Compound & System & Functional & Remark & Shortest bond from adsorbate Zr to surface F [Å] & Shortest bond from adsorbate N to surface Hf [Å] & Shortest bond from adsorbate Zr to surface O [Å] & Largest change in Zr-N bond length on adsorption [Å] & Largest change in C-N bond length on adsorption [Å] & Largest change in C-H bond length on adsorption [Å] \\
\hline
Zr(NMe2)4 adsorbed on fluorinated monoclinic HfO2(001), with 7.6 bridging F per nm² & coverage 0.95 per nm², intact & r²SCAN+rVV10 & one of several forms of this termination; the surface is metastable, as it has a lower form & 2.32 & 2.23 & 2.21 & 0.361 & 0.043 & -0.013 \\